Relaxed structures from a DFT study of interstitial H in amorphous In-Mg oxide (In:Mg = 5:1)

They can include metastable forms and reference structures, such as a clean host or a free molecule. Learned potentials proposed many of the starting structures, and made any amorphous part.

A periodic cell (HIn50Mg10O85, charge +1), relaxed in r2SCAN:
146
Lattice="12.3236 0 0 0 12.3236 0 0 0 12.3236" pbc="T T T"
O 6.405 7.469 0.154
O 9.164 9.288 0.305
In 1.138 6.662 0.419
O 8.906 1.822 0.469
In 6.311 5.327 0.501
O 11.307 6.674 0.508
O 10.919 11.47 0.64
O 3.308 2.987 0.793
O 12.067 3.36 1.183
In 11.808 0.93 1.377
O 2.112 10.319 1.448
O 4.124 0.337 1.457
O 6.427 3.389 1.45
Mg 6.049 11.888 1.532
O 4.068 7.79 1.616
O 1.545 1.284 1.715
In 12.209 9.901 1.684
O 9.23 5.107 1.779
O 8.355 11.704 1.863
O 1.716 5.452 1.999
O 0.808 7.957 2.051
Mg 6.061 7.983 2.157
O 6.273 10.037 2.183
In 1.711 3.359 2.312
In 10.088 7.075 2.259
In 4.739 2.303 2.371
In 3.798 5.81 2.383
O 5.976 5.899 2.528
In 8.571 9.779 2.489
In 8.578 1.296 2.639
In 10.868 3.865 2.844
O 8.148 7.715 2.773
In 2.669 8.761 2.837
O 0.215 11.615 2.777
In 2.47 11.994 2.817
O 6.427 1.044 2.897
O 10.627 9.071 2.932
O 10.711 1.476 3.029
In 7.421 4.54 3.24
O 3.605 3.921 3.282
O 11.13 5.916 3.604
Mg 0.836 6.435 3.623
O 8.987 3.23 3.659
O 0.37 3.551 3.933
O 3.58 10.446 3.95
O 2.894 6.895 4.095
O 5.719 8.215 4.178
In 5.72 10.314 4.187
In 11.786 0.207 4.441
O 4.062 1.508 4.395
O 1.103 9.007 4.416
O 7.922 9.881 4.545
O 6.127 3.525 4.701
O 8.384 0.822 4.852
In 7.76 7.76 4.935
O 1.566 12.254 4.891
O 8.197 5.621 5.035
In 11.414 9.146 5.05
In 6.202 1.408 5.058
Mg 4.045 3.649 5.19
O 10.69 11.028 5.389
In 4.518 7.165 5.465
In 9.53 2.489 5.576
In 10.388 5.963 5.639
O 0.363 6.153 5.685
In 2.194 10.296 5.687
O 6.172 11.669 5.749
O 9.836 7.933 5.843
In 8.612 11.303 5.877
O 11.381 1.537 5.952
In 0.542 4.039 5.982
In 2.731 1.176 6.111
O 2.397 3.231 6.345
O 10.754 4.076 6.308
O 4.594 5.258 6.266
In 6.756 4.72 6.404
Mg 1.592 7.493 6.359
O 3.344 8.623 6.463
O 6.479 7.19 6.574
O 7.87 2.813 6.798
O 0.448 9.114 6.837
O 4.8 1.69 7.002
H 8.828 9.032 7.137
O 3.08 11.566 7.104
O 8.162 9.666 7.47
In 5.12 11.893 7.569
O 9.357 12.128 7.663
In 11.479 0.628 7.796
O 1.311 1.202 7.934
O 2.459 6.733 8.059
O 0.44 4.234 8.341
O 9.464 5.434 8.339
Mg 4.304 5.564 8.267
In 6.493 8.401 8.256
In 8.292 1.482 8.351
O 6.141 4.451 8.415
Mg 1.945 2.97 8.545
Mg 10.799 4.032 8.465
O 5.207 10.002 8.521
In 3.454 8.637 8.613
O 10.393 2.127 8.733
In 12.263 9.289 8.799
O 6.562 0.442 8.866
In 5.171 2.397 8.972
O 12.207 11.435 9.015
O 3.547 3.968 9.104
Mg 9.788 7.212 9.086
Mg 8.98 10.729 9.112
In 2.134 11.971 9.105
In 1.095 5.955 9.349
O 4.833 7.28 9.413
O 7.715 7.274 9.38
O 1.973 9.804 9.4
In 7.794 5.016 9.501
O 11.888 7.304 9.55
O 10.232 9.236 9.518
O 4.085 0.251 9.647
O 8.028 2.655 10.058
O 7.524 10.218 10.465
In 5.652 11.291 10.483
O 9.685 12.137 10.46
O 2.026 2.414 10.685
O 10.784 3.987 10.733
In 9.891 1.975 10.871
O 5.227 2.744 11.004
O 9.43 6.906 11.052
In 11.793 11.637 11.066
In 3.482 3.989 11.237
O 1.433 5.117 11.247
In 7.814 8.297 11.267
O 4.394 9.797 11.346
O 1.707 11.896 11.261
O 2.324 7.766 11.422
In 0.32 3.327 11.477
In 10.868 8.32 11.457
O 11.788 1.388 11.585
O 7.772 4.725 11.552
In 4.426 7.668 11.672
In 2.303 9.886 11.685
O 0.088 9.617 11.763
O 6.649 0.089 12.029
In 7 2.278 11.959
In 9.809 5.166 12.115
In 2.828 1.085 12.224
In 8.704 11.454 12.157
O 4.32 5.582 12.282

A periodic cell (HIn50Mg10O85, charge +1), relaxed in HSE06:
146
Lattice="12.3236 0 0 0 12.3236 0 0 0 12.3236" pbc="T T T"
O 6.399 7.469 0.139
O 9.139 9.326 0.29
In 1.132 6.663 0.425
O 8.872 1.772 0.471
In 6.308 5.32 0.481
O 11.306 6.715 0.506
O 10.948 11.472 0.651
O 3.293 2.986 0.797
O 12.089 3.36 1.207
In 11.813 0.921 1.402
O 6.418 3.381 1.42
O 2.118 10.322 1.45
O 4.103 0.344 1.461
Mg 6.025 11.877 1.53
O 4.079 7.776 1.617
O 1.539 1.288 1.748
In 12.222 9.906 1.689
O 9.262 5.107 1.767
O 8.37 11.693 1.879
O 1.73 5.462 2.003
O 0.826 7.968 2.05
Mg 6.068 7.975 2.148
O 6.271 10.038 2.197
In 4.731 2.305 2.348
In 1.712 3.374 2.33
In 10.097 7.074 2.262
In 3.807 5.815 2.391
O 5.993 5.875 2.504
In 8.575 9.777 2.501
In 8.573 1.282 2.645
In 10.875 3.872 2.837
O 8.164 7.722 2.774
In 2.681 8.759 2.825
O 0.226 11.606 2.795
In 2.464 11.986 2.827
O 6.421 1.049 2.869
O 10.634 9.066 2.912
O 10.7 1.449 3.038
In 7.415 4.521 3.24
O 3.621 3.924 3.274
O 8.998 3.227 3.644
O 11.143 5.916 3.594
Mg 0.855 6.477 3.622
O 0.361 3.539 3.937
O 3.574 10.432 3.944
O 2.922 6.905 4.08
O 5.721 8.196 4.172
In 5.717 10.284 4.189
O 4.047 1.511 4.376
O 1.1 8.991 4.427
In 11.785 0.196 4.451
O 7.919 9.88 4.556
O 6.148 3.491 4.713
O 8.339 0.836 4.875
In 7.759 7.755 4.93
O 1.565 12.25 4.897
In 6.154 1.366 5.012
O 8.178 5.617 5.029
In 11.415 9.145 5.042
Mg 4.051 3.638 5.187
O 10.668 11.013 5.35
In 4.519 7.168 5.473
In 9.525 2.493 5.566
In 10.395 5.956 5.607
O 0.379 6.16 5.669
In 2.198 10.285 5.678
O 6.125 11.655 5.729
O 9.848 7.912 5.799
In 8.618 11.311 5.878
O 11.335 1.497 5.965
In 0.556 4.067 5.967
In 2.728 1.172 6.111
O 2.385 3.222 6.325
O 10.77 4.084 6.288
O 4.612 5.257 6.255
In 6.759 4.694 6.399
Mg 1.573 7.505 6.386
O 3.331 8.608 6.466
O 6.475 7.222 6.566
O 0.429 9.124 6.842
O 7.962 2.889 6.856
O 4.782 1.686 6.986
H 8.842 9.04 7.138
O 3.072 11.56 7.086
O 8.181 9.671 7.466
In 5.111 11.893 7.567
O 9.35 12.14 7.67
In 11.483 0.644 7.824
O 1.318 1.197 7.946
O 2.442 6.732 8.077
O 0.438 4.241 8.334
Mg 4.303 5.554 8.265
In 6.506 8.408 8.251
In 8.304 1.5 8.364
Mg 10.796 4.024 8.449
O 6.151 4.448 8.408
O 9.485 5.439 8.391
Mg 1.937 2.972 8.546
O 5.212 9.993 8.496
In 3.458 8.633 8.608
O 6.552 0.494 8.83
O 10.408 2.125 8.77
In 12.267 9.299 8.804
In 5.171 2.385 8.954
O 12.21 11.445 9.03
O 3.552 3.948 9.101
Mg 9.798 7.22 9.115
Mg 8.99 10.735 9.121
In 2.142 11.957 9.096
In 1.071 5.954 9.35
O 4.826 7.283 9.402
O 7.715 7.283 9.382
O 1.978 9.798 9.393
In 7.79 5.031 9.489
O 10.247 9.248 9.522
O 4.102 0.201 9.596
O 11.895 7.322 9.55
O 8.041 2.634 10.091
O 7.507 10.214 10.434
In 5.643 11.268 10.473
O 9.693 12.133 10.488
O 2.014 2.424 10.712
O 10.783 3.981 10.785
In 9.893 1.979 10.901
O 5.222 2.72 10.983
O 9.429 6.955 11.072
In 11.803 11.653 11.079
In 3.487 3.97 11.231
O 1.419 5.126 11.243
In 7.8 8.315 11.264
O 4.386 9.784 11.336
O 1.726 11.899 11.255
In 0.317 3.337 11.505
O 7.777 4.77 11.531
O 2.326 7.778 11.465
In 10.854 8.367 11.469
O 11.786 1.395 11.62
In 4.42 7.659 11.67
In 2.305 9.888 11.688
O 0.089 9.632 11.767
In 6.98 2.238 11.949
O 6.632 0.056 12.026
In 9.8 5.208 12.101
O 4.332 5.569 12.246
In 8.704 11.473 12.175
In 2.779 1.092 12.261

A periodic cell (HIn50Mg10O85, charge +1), relaxed in r2SCAN:
146
Lattice="12.3236 0 0 0 12.3236 0 0 0 12.3236" pbc="T T T"
O 4.337 5.569 0.041
O 6.454 7.409 0.209
O 11.333 6.473 0.389
In 1.134 6.613 0.392
O 8.887 1.652 0.461
In 6.354 5.263 0.5
O 9.47 8.734 0.577
O 10.753 11.43 0.674
O 3.324 2.889 0.782
O 12.004 3.329 1.159
In 11.796 0.88 1.341
O 6.437 3.344 1.49
O 2.089 10.185 1.478
O 4.106 0.322 1.568
In 12.168 9.777 1.629
Mg 6.041 11.982 1.611
O 1.506 1.248 1.74
O 4.114 7.78 1.722
H 5.008 9.839 1.682
O 9.127 5.073 1.765
O 1.774 5.379 1.93
O 8.158 11.561 1.917
In 10.049 7.082 2.087
O 0.762 7.833 2.08
O 5.865 10.056 2.096
In 1.711 3.293 2.257
Mg 6.142 7.843 2.25
In 4.747 2.271 2.45
In 3.82 5.757 2.385
O 5.994 5.838 2.55
In 8.849 9.762 2.548
In 8.591 1.196 2.737
O 0.173 11.513 2.736
In 2.387 11.9 2.751
In 10.846 3.849 2.857
O 8.146 7.774 2.855
In 2.603 8.645 2.902
O 6.442 1.043 3.016
O 10.727 1.413 3.029
O 10.731 8.98 3.051
O 3.599 3.856 3.293
In 7.457 4.512 3.273
O 11.008 5.916 3.549
Mg 0.755 6.149 3.593
O 9.01 3.172 3.714
O 0.423 3.787 3.894
O 3.563 10.435 3.956
O 2.884 6.781 4.169
O 5.734 8.237 4.21
In 5.656 10.329 4.288
In 11.782 0.109 4.436
O 1.192 8.966 4.497
O 7.846 9.946 4.459
O 4.199 1.603 4.674
O 6.174 3.573 4.739
O 8.462 0.706 4.906
O 1.587 12.24 4.884
O 8.202 5.664 5.043
In 7.792 7.835 5.009
In 11.492 9.071 5.111
In 6.323 1.46 5.21
Mg 4.074 3.663 5.212
O 10.665 10.928 5.325
In 4.548 7.138 5.475
In 9.569 2.389 5.642
In 10.353 5.935 5.638
O 0.308 6.155 5.671
In 2.261 10.332 5.739
O 6.147 11.679 5.821
O 11.476 1.5 5.93
In 0.54 4.033 6.016
O 9.876 7.925 5.99
In 8.628 11.13 5.997
In 2.719 1.173 6.161
Mg 1.64 7.498 6.208
O 10.738 4.032 6.293
O 4.657 5.244 6.321
O 2.416 3.238 6.383
In 6.825 4.771 6.433
O 3.446 8.669 6.465
O 6.488 7.228 6.614
O 7.775 2.659 6.761
O 0.542 9.147 6.859
O 3.143 11.642 7.195
O 5.012 1.699 7.369
O 8.137 9.613 7.517
In 5.199 11.905 7.693
O 9.472 12.103 7.656
In 11.497 0.682 7.841
O 1.349 1.225 7.981
O 2.5 6.735 7.954
O 9.476 5.756 8.089
Mg 9.332 7.936 8.113
In 6.396 8.579 8.2
In 8.212 1.312 8.325
O 0.431 4.234 8.322
Mg 4.354 5.7 8.285
Mg 10.734 4.169 8.417
O 6.34 4.719 8.491
O 10.295 2.209 8.621
Mg 2.01 3.005 8.56
In 3.379 8.617 8.626
O 5.043 10.043 8.711
In 12.289 9.347 8.796
O 6.881 12.098 8.925
In 5.384 2.864 9.027
O 12.244 11.482 9.049
O 3.574 4.13 9.14
Mg 8.786 10.763 9.144
In 2.138 12.023 9.229
In 1.195 5.923 9.298
O 7.699 7.621 9.402
O 10.24 9.24 9.441
O 4.809 7.328 9.463
O 1.992 9.849 9.46
In 7.989 5.536 9.557
O 12.17 7.394 9.602
O 7.862 2.376 10.039
O 3.997 0.193 10.18
O 9.673 12.133 10.426
O 2.028 2.412 10.638
In 5.662 11.204 10.639
O 10.746 3.935 10.659
In 9.845 1.955 10.755
O 7.64 10.248 10.9
O 5.194 2.84 11.044
O 9.303 6.663 10.997
In 11.699 11.54 11.092
O 1.424 5.064 11.218
In 10.913 8.015 11.193
In 3.425 4.016 11.297
In 0.294 3.26 11.438
In 7.949 8.282 11.437
O 1.587 11.864 11.39
O 7.731 4.564 11.461
O 2.369 7.736 11.462
O 11.714 1.347 11.556
O 4.418 9.783 11.623
In 4.463 7.655 11.73
In 2.266 9.854 11.701
O 12.313 9.521 11.779
In 6.97 2.3 11.978
O 6.545 0.18 12.117
In 3.021 1.005 12.074
In 9.788 5.004 12.137
In 8.642 11.73 12.204

A periodic cell (HIn50Mg10O85, charge +1), relaxed in HSE06:
146
Lattice="12.3236 0 0 0 12.3236 0 0 0 12.3236" pbc="T T T"
O 4.329 5.568 0.027
O 6.448 7.404 0.193
O 11.334 6.495 0.387
In 1.131 6.611 0.401
O 8.866 1.626 0.472
In 6.337 5.252 0.468
O 9.45 8.729 0.585
O 10.77 11.437 0.684
O 3.309 2.873 0.763
O 12.033 3.329 1.185
In 11.812 0.868 1.367
O 6.43 3.341 1.448
O 2.096 10.18 1.485
O 4.098 0.329 1.57
In 12.175 9.777 1.636
Mg 6.035 11.982 1.607
O 9.153 5.074 1.747
O 4.123 7.779 1.731
H 5.006 9.826 1.724
O 1.505 1.252 1.795
O 1.786 5.38 1.93
O 8.165 11.542 1.916
In 10.049 7.087 2.083
O 0.768 7.834 2.086
O 5.86 10.066 2.118
Mg 6.148 7.819 2.248
In 1.714 3.298 2.269
In 4.75 2.273 2.416
In 3.826 5.762 2.382
O 6.007 5.813 2.52
In 8.845 9.752 2.562
In 8.599 1.181 2.724
In 10.854 3.867 2.846
O 0.187 11.497 2.752
In 2.389 11.889 2.755
O 8.151 7.77 2.866
In 2.6 8.638 2.904
O 6.447 1.061 2.987
O 10.722 1.38 3.036
O 10.731 8.98 3.043
O 3.618 3.849 3.267
In 7.465 4.503 3.258
O 11.001 5.922 3.547
Mg 0.755 6.163 3.589
O 9.027 3.172 3.693
O 0.419 3.8 3.894
O 3.56 10.423 3.959
O 2.91 6.78 4.152
O 5.734 8.223 4.207
In 5.654 10.304 4.291
In 11.785 0.092 4.443
O 1.192 8.954 4.513
O 7.846 9.934 4.477
O 4.202 1.611 4.686
O 6.194 3.559 4.73
O 8.441 0.704 4.894
O 1.589 12.233 4.897
O 8.185 5.656 5.049
In 7.788 7.825 5.01
In 11.491 9.063 5.108
In 6.318 1.443 5.17
Mg 4.074 3.654 5.196
O 10.66 10.911 5.308
In 4.542 7.144 5.478
In 9.564 2.379 5.623
In 10.346 5.924 5.624
O 0.311 6.165 5.663
In 2.264 10.329 5.735
O 6.119 11.678 5.796
O 11.435 1.457 5.94
In 0.547 4.064 6.007
O 9.879 7.904 5.978
In 8.644 11.13 5.998
In 2.72 1.171 6.164
Mg 1.621 7.516 6.23
O 10.743 4.027 6.274
O 4.663 5.245 6.305
O 2.399 3.23 6.365
In 6.817 4.743 6.418
O 3.43 8.661 6.469
O 6.473 7.26 6.608
O 7.798 2.651 6.766
O 0.524 9.161 6.864
O 3.146 11.644 7.191
O 5 1.695 7.386
O 8.153 9.622 7.523
In 5.205 11.908 7.673
O 9.459 12.116 7.659
In 11.495 0.685 7.858
O 1.355 1.219 7.992
O 2.482 6.746 7.971
O 9.484 5.748 8.105
Mg 9.339 7.939 8.123
In 6.41 8.593 8.194
In 8.213 1.322 8.342
O 0.425 4.251 8.307
Mg 4.336 5.711 8.275
Mg 10.731 4.155 8.405
O 6.347 4.709 8.467
Mg 1.987 3.008 8.565
In 3.387 8.624 8.624
O 10.313 2.202 8.65
O 5.055 10.046 8.685
In 12.298 9.359 8.8
O 6.859 12.123 8.924
In 5.344 2.887 9.006
O 3.558 4.137 9.135
Mg 8.806 10.763 9.149
O 12.245 11.491 9.066
In 2.143 12.02 9.232
In 1.174 5.926 9.299
O 7.691 7.627 9.4
O 10.258 9.241 9.433
In 7.979 5.553 9.538
O 4.795 7.333 9.456
O 2.001 9.851 9.46
O 12.195 7.421 9.624
O 7.906 2.354 10.073
O 3.978 0.184 10.212
O 9.689 12.124 10.449
O 2.013 2.428 10.647
In 5.661 11.205 10.629
O 10.751 3.925 10.699
In 9.863 1.946 10.781
O 7.643 10.248 10.901
O 5.215 2.88 11.016
O 9.316 6.701 10.976
In 11.71 11.552 11.11
O 1.418 5.073 11.213
In 10.919 8.036 11.194
In 3.417 4.013 11.293
O 7.733 4.611 11.434
In 7.945 8.285 11.439
O 1.588 11.86 11.398
In 0.294 3.268 11.469
O 2.369 7.752 11.513
O 11.721 1.352 11.595
O 4.413 9.777 11.591
In 4.457 7.659 11.735
In 2.27 9.858 11.708
O 12.308 9.534 11.794
In 6.963 2.275 11.962
O 6.539 0.167 12.114
In 3.01 0.999 12.071
In 9.774 5.046 12.111
In 8.643 11.726 12.209

A periodic cell (HIn50Mg10O85, charge -1), relaxed in r2SCAN:
146
Lattice="12.3236 0 0 0 12.3236 0 0 0 12.3236" pbc="T T T"
O 4.47 5.511 0.081
O 6.444 7.449 0.247
O 8.892 1.636 0.358
O 11.314 6.528 0.425
In 1.108 6.575 0.453
In 6.581 5.333 0.625
O 9.406 8.759 0.562
O 10.771 11.399 0.573
O 3.46 2.878 0.908
O 11.188 3.592 0.913
O 1.023 1.945 0.955
In 11.526 0.942 1.193
O 3.98 0.275 1.531
O 2.037 10.197 1.481
O 6.51 3.32 1.567
O 8.701 5.355 1.642
Mg 5.912 11.837 1.585
O 4.058 7.752 1.704
In 12.161 9.853 1.66
O 1.758 5.257 1.949
O 8.378 11.697 1.912
In 9.953 7.139 2.064
O 0.768 7.799 2.125
O 6.258 10.031 2.244
Mg 6.053 7.973 2.277
In 3.829 5.734 2.352
In 4.813 2.264 2.506
In 1.876 3.179 2.462
In 8.582 9.779 2.522
O 0.255 11.817 2.529
O 5.946 5.9 2.633
In 8.5 1.269 2.763
In 2.414 11.887 2.844
In 10.871 3.801 2.922
O 8.106 7.767 2.936
In 2.605 8.664 2.898
O 6.373 0.927 3.031
O 10.689 1.472 3.008
O 10.653 9.081 2.985
H 2.216 1.464 3.226
In 7.441 4.604 3.344
O 3.712 3.901 3.386
O 10.938 5.891 3.49
Mg 0.747 6.137 3.563
O 8.992 3.228 3.711
O 0.419 3.776 3.898
O 3.591 10.433 3.974
O 2.824 6.822 4.177
O 5.703 8.266 4.287
O 1.078 9.286 4.293
In 5.723 10.376 4.261
In 11.783 0.135 4.356
O 7.911 9.917 4.563
O 4.244 1.596 4.773
O 6.212 3.568 4.794
O 8.447 0.752 4.931
In 11.455 9.095 5.038
O 1.488 12.132 4.968
O 8.224 5.671 5.103
In 7.781 7.839 5.055
In 6.329 1.449 5.309
Mg 4.135 3.629 5.292
O 10.704 10.982 5.308
In 4.527 7.105 5.468
In 10.366 5.939 5.618
O 0.318 6.121 5.623
In 9.59 2.415 5.657
In 2.246 10.255 5.749
O 11.505 1.521 5.886
O 6.169 11.661 5.873
In 0.558 4.011 6.043
O 9.915 7.919 5.983
In 8.654 11.133 6.013
In 2.64 1.13 6.101
O 10.771 4.05 6.286
Mg 1.639 7.361 6.345
O 2.431 3.2 6.382
O 4.649 5.237 6.37
In 6.85 4.773 6.493
O 3.35 8.563 6.49
O 6.492 7.168 6.639
O 7.856 2.727 6.793
O 0.519 9.011 6.794
O 3.132 11.617 7.125
O 5.267 1.732 7.373
O 8.199 9.546 7.519
O 9.514 12.076 7.639
In 11.514 0.674 7.8
In 5.164 11.923 7.752
O 1.351 1.216 7.981
O 9.511 5.76 8.089
O 2.498 6.662 8.057
Mg 9.367 7.905 8.119
In 6.448 8.539 8.199
In 8.182 1.254 8.265
O 0.479 4.223 8.306
Mg 4.391 5.659 8.345
Mg 10.77 4.165 8.438
O 10.258 2.196 8.523
O 6.374 4.727 8.544
Mg 2.05 2.975 8.614
O 5.06 9.954 8.617
In 3.419 8.561 8.67
In 12.3 9.276 8.751
O 6.969 11.966 8.872
O 12.261 11.427 8.97
In 5.496 2.831 9.099
Mg 8.76 10.741 9.131
O 3.638 4.083 9.191
In 2.172 11.964 9.164
In 1.197 5.864 9.415
O 7.74 7.582 9.415
O 1.975 9.782 9.429
O 4.83 7.271 9.517
O 10.268 9.22 9.452
In 8.063 5.495 9.601
O 12.153 7.341 9.61
O 4.158 0.095 9.724
O 7.739 2.308 9.969
O 9.628 12.117 10.377
O 10.759 3.944 10.542
In 5.668 11.163 10.601
In 9.791 1.996 10.65
O 2.075 2.421 10.651
O 7.622 10.212 10.886
In 11.675 11.509 10.996
O 5.143 2.67 11.089
O 9.297 6.594 11.067
In 10.9 7.995 11.211
O 1.424 4.994 11.315
O 1.67 11.849 11.303
O 11.637 1.313 11.355
In 3.492 3.981 11.364
O 7.738 4.455 11.448
In 7.939 8.251 11.44
O 2.352 7.67 11.49
O 4.366 9.734 11.49
In 0.281 3.187 11.584
In 2.243 9.809 11.702
In 4.463 7.606 11.762
O 0.003 9.513 11.776
In 6.951 2.291 12.008
O 6.507 0.121 12.135
In 2.791 1.094 12.206
In 9.842 4.9 12.216
In 8.619 11.729 12.171

A periodic cell (HIn50Mg10O85, charge -1), relaxed in r2SCAN:
146
Lattice="12.3236 0 0 0 12.3236 0 0 0 12.3236" pbc="T T T"
O 4.465 5.515 0.093
O 6.437 7.451 0.262
O 8.901 1.637 0.374
O 11.309 6.528 0.439
In 1.102 6.582 0.464
In 6.58 5.338 0.63
O 9.414 8.762 0.587
O 10.756 11.403 0.598
O 3.423 2.899 0.907
O 11.184 3.597 0.941
O 1.004 1.943 0.982
In 11.484 0.965 1.203
O 3.961 0.296 1.532
O 2.024 10.209 1.495
O 6.527 3.319 1.574
Mg 5.883 11.833 1.592
O 8.688 5.364 1.653
O 4.054 7.76 1.709
In 12.139 9.865 1.659
O 1.752 5.268 1.967
O 8.36 11.717 1.95
In 9.945 7.144 2.08
O 0.762 7.816 2.128
Mg 6.051 7.971 2.284
O 6.245 10.033 2.251
In 4.815 2.293 2.436
In 3.822 5.738 2.367
In 1.86 3.187 2.476
In 8.58 9.79 2.539
O 0.234 11.821 2.543
O 5.937 5.892 2.64
In 8.475 1.297 2.782
In 2.391 11.901 2.847
O 8.099 7.78 2.946
In 2.603 8.67 2.904
O 6.322 0.935 3.041
O 10.661 1.472 3.031
In 10.875 3.819 2.95
O 10.654 9.096 3.009
H 2.235 1.465 3.262
O 3.722 3.873 3.386
In 7.434 4.613 3.37
O 10.935 5.906 3.507
Mg 0.741 6.181 3.57
O 8.992 3.245 3.72
O 0.424 3.777 3.923
O 3.571 10.444 3.975
O 2.849 6.804 4.167
O 5.693 8.254 4.291
In 5.703 10.355 4.265
In 11.738 0.125 4.362
O 1.102 9.192 4.362
O 7.898 9.927 4.573
O 6.223 3.538 4.822
O 4.2 1.601 4.944
O 8.386 0.808 4.984
O 1.439 12.1 4.976
O 8.216 5.698 5.106
In 7.774 7.851 5.069
In 11.451 9.106 5.065
In 6.278 1.407 5.265
Mg 4.13 3.629 5.3
O 10.672 10.984 5.345
In 4.525 7.097 5.487
In 10.352 5.957 5.645
O 0.319 6.171 5.622
In 9.605 2.451 5.678
In 2.252 10.261 5.767
O 11.484 1.502 5.895
O 6.14 11.627 5.878
O 9.905 7.938 5.997
In 8.618 11.14 6.037
In 2.511 1.139 6.113
In 0.586 4.088 6.065
O 10.817 4.078 6.285
Mg 1.625 7.413 6.347
O 2.423 3.223 6.417
O 4.66 5.226 6.383
In 6.872 4.771 6.519
O 3.35 8.567 6.5
O 6.482 7.182 6.654
O 0.505 9.047 6.831
O 8.052 2.985 6.909
O 3.122 11.646 7.134
O 5.724 1.674 7.482
O 8.191 9.556 7.535
O 9.418 12.147 7.649
In 11.457 0.67 7.814
In 5.162 11.907 7.766
O 1.322 1.229 7.996
O 9.532 5.803 8.101
O 2.486 6.665 8.06
Mg 9.362 7.931 8.136
In 8.006 1.302 8.196
In 6.439 8.549 8.216
O 0.472 4.251 8.329
Mg 10.756 4.167 8.435
Mg 4.391 5.663 8.357
O 10.276 2.21 8.538
Mg 2.021 2.987 8.635
O 6.361 4.774 8.582
O 5.031 9.944 8.624
In 3.4 8.558 8.687
In 12.282 9.296 8.781
O 6.957 11.903 8.93
O 12.241 11.443 8.982
In 5.522 2.882 9.158
O 3.65 4.059 9.185
Mg 8.727 10.775 9.156
In 2.158 11.973 9.168
In 1.18 5.889 9.429
O 7.733 7.601 9.436
O 1.966 9.795 9.444
O 4.808 7.271 9.543
O 10.252 9.236 9.477
In 8.075 5.516 9.607
O 12.145 7.364 9.638
O 4.15 0.125 9.699
O 7.722 2.286 9.98
O 9.632 12.102 10.405
In 9.778 1.974 10.607
O 10.741 3.948 10.559
In 5.664 11.183 10.615
O 2.052 2.438 10.664
O 7.614 10.219 10.947
In 11.663 11.519 11.015
O 5.133 2.684 11.135
O 9.285 6.599 11.091
In 10.887 8.003 11.232
O 1.418 5.004 11.324
O 1.662 11.859 11.306
O 11.621 1.322 11.374
In 3.475 3.996 11.37
O 7.732 4.455 11.451
O 2.346 7.681 11.502
In 7.936 8.259 11.464
O 4.36 9.756 11.507
In 0.255 3.199 11.595
In 2.236 9.82 11.714
In 4.459 7.618 11.775
O 12.319 9.527 11.785
In 6.966 2.292 12.015
O 6.496 0.137 12.16
In 2.756 1.108 12.216
In 9.83 4.894 12.232
In 8.611 11.738 12.201
